Q: What does ωB97M-V//ωB97X-D3(BJ) give for gas-phase MoCl(CO)₃ fragmentation yielding MoCl(CO)₂ and CO (remark: not checked against measurements; a ground state's spin is unsure)?
A: The bond dissociation energy D_0 is 1.68 eV.

Task: estimate the LAK with a full core hole on r2SCAN geometries result for an O atom (neighbours Ga at 1.90 Å (which has 5 O), In at 2.10 Å (6 O), Zn at 2.11 Å (4 O), Zn at 2.20 Å (4 O); 2.79 Å from the defect) at an O vacancy (charge 0; the missing O was bonded to 1 Ga and 3 Zn; nearest metals Zn at 1.5 Å, Ga at 1.6 Å, Zn at 2.2 Å, Zn at 2.6 Å and Zn at 2.8 Å) in amorphous In-Ga-Zn-O (In:Ga:Zn = 1:1:4) (1 eV broadening, energies calibrated against the measured ZnO peak) (remark: not checked against measurements; a learned potential made the glass; includes a lasting rearrangement of the glass).
Answer: O K-edge XAS peak cross-section (1st of 4 peaks) 1.10 Mb, O K-edge XAS peak cross-section (peak 2 of 4) 0.58 Mb, O K-edge absorption cross section at the 3rd of 4 peaks 0.74 Mb and photoabsorption cross-section σ at O K-edge peak 4 of 4 0.42 Mb

Task: estimate the RPBE result for an Ga3≡N• dangling bond near the Si₃N₄/polar GaN interfaces (0.8 Å into the GaN from interface 2, the N face, (000-1), of GaN against Si3N4, total charge 0, reaction: N• + H2 → N-H + H) (remark: one path at one site in one model; the released atom ends up bonded, not free; the reactants have a lower arrangement; not checked against measurements).
Answer: initial-state energy on the reaction path, measured from the bare neutral dangling bond and isolated H₂ 0.77 eV

Task: estimate the r2SCAN-D4//ωB97X-D3(BJ) result for the dissociative attachment process e + CrO₂Cl(NH₂) → O + CrOCl(NH₂)⁻ in the gas phase (remark: not checked against measurements; the double hybrid and the other functionals disagree).
Answer: 0 K thermochemical threshold energy 3.34 eV

Task: estimate the HSE06 ΔSCF on r2SCAN geometries result for F at the O position (F_{O}) in ordered Hf₀.₅Zr₀.₅O₂ (Pc) (polar orthorhombic phase, Hf and Zr in alternate (001) planes, charge -1, on the O site with 2 Zr at 2.03 to 2.16 Å and 1 Hf at 2.13 Å, atom: F with 2 Zr at 2.21 to 2.24 Å, 1 Hf at 2.26 Å and 6 O at 2.44 to 2.84 Å, part of the defect) (remark: such values missed their lab check, which had only other elements).
Answer: F 1s core-level binding energy shift relative to substitutional F on the O site in charge state +1 -0.53 eV

Q: What does B3LYP-D4/C-PCM give for the ninth transition state in the aqueous cleavage of the Si-N bond of Si(NH2)3-NHSi(CH3)3 (a cluster model of SiCN) by H3PO4 (3 further explicit waters, etchant at 1 mol/L, associative path; at this point: Si-N breaks)?
A: The Si(central)–N(leaving) bond length is 3.016 Å and the unsigned wavenumber of the imaginary mode is 62 cm^-1.

Task: estimate the r2SCAN meta-GGA result for an In atom (neighbours O at 2.09, 2.13, 2.19, 2.20, 2.23 and 2.29 Å; nearest metal Zn at 2.99 Å; 5.05 Å from the defect) at an O vacancy (charge +1; the missing O was bonded to 1 Ga and 2 Zn; nearest metals Ga at 1.9 Å, Zn at 2.1 Å, Zn at 2.5 Å, Zn at 3.2 Å and Ga at 3.3 Å) in amorphous In-Ga-Zn oxide (In:Ga:Zn = 1:1:2) (remark: a learned potential made the glass; this form is never the stable one in HSE06).
Answer: local s spin magnetization inside the PAW sphere 0.003 electrons, α minus β p-electron population in the atom's PAW sphere 0.002 electrons and spin-up minus spin-down d occupation in the atom's PAW sphere 0.001 electrons

Task: estimate the r2SCAN+rVV10 result for WSe₂ (4 ML, layer sequence AbA BcB AbA BcB) (stacking order: bottom → top, anions: uppercase, doping: symmetric dual gate, carrier temperature: 300 K, geometry: fixed) (remark: not checked against measurements; rough if the carriers fill a light pocket).
Answer: μ − E_VBM at an areal hole density of 3×10¹³ cm⁻² -66 meV, μ − E_VBM at an areal hole density of 1×10¹³ cm⁻² -14 meV, μ − E_VBM at an areal hole density of 0.3×10¹³ cm⁻² 26 meV, electron chemical potential referenced to the conduction band minimum (CBM) at n2D = 0.3×10¹³ cm⁻² -66 meV, electron chemical potential referenced to the conduction band minimum (CBM) at n2D = 1×10¹³ cm⁻² -33 meV and electron chemical potential referenced to the conduction band minimum (CBM) at n2D = 3×10¹³ cm⁻² -1 meV

Task: estimate the r2SCAN-D4/SMD//B3LYP-D4 with no outer waters result for the aqueous conversion of [CrF2(OH)2(H2O)2]⁻ (octahedral, quartet) to [CrF2(OH)2(H2O)]⁻ (square pyramidal, quartet) (atom balance closed with H2O(liq)) (remark: not checked against measurements).
Answer: standard Gibbs energy change at 25 °C 28.9 kJ mol⁻¹

Q: What does r2SCAN+rVV10 on rescaled rev-vdW-DF2 geometries give for a single Nb-for-Ti substitution 1.0 Å under the terminating Si plane of C54 TiSi₂(111) (shortest axis a, longest axis c) (remark: the same calculation in rev-vdW-DF2 missed its lab check on pure metals; the clean surface is partly reconstructed; reference state: run without spin, though it may be magnetic)?
A: The segregation energy relative to the equivalent site 4.7 Å below the surface (negative if this site is favored) is 0.16 eV.

Q: What does r2SCAN+rVV10 give for the reaction O-H* + Mo(cht)(CO)3 → O-Mo(CO)3(cht·H)* (Mo(cht)(CO)3 = tricarbonyl(cycloheptatriene)molybdenum) at a full inhibitor layer of trimethoxy(propyl)silane (bound by Si(nPr)(OMe)3 + H* → SiC5H13O2* + CH4O; 2.8 per nm²), less one molecule per cell, on a-SiO₂ (4.1 OH/nm²) (1.45 nm² surface unit cell) (remark: not checked against measurements; one patch of a glass that a learned potential made; the slab has a lower form)?
A: The energy change of reaction from isolated reactants to adsorbed products is -0.42 eV.

Q: What does r2SCAN+rVV10 give for the reaction Si2H6(g) → SiH3* + SiH3* (dissociative adsorption; SiH3 goes to the Ge atom and SiH3 to the Sn atom) at the two atoms of one dimer (bare Ge and bare Sn) on H-terminated Ge(001)-(2×1) except at the reaction site (surface cell area 2.56 nm²) (remark: this method missed its lab check on barriers)?
A: The activation energy with respect to the adsorbed reactant is 0.36 eV, the apparent activation energy (TS relative to the separated reactants) is -0.10 eV, the reverse reaction barrier is 1.70 eV and the Ea,overall (largest energy increase from any state to a later one) is 0.36 eV.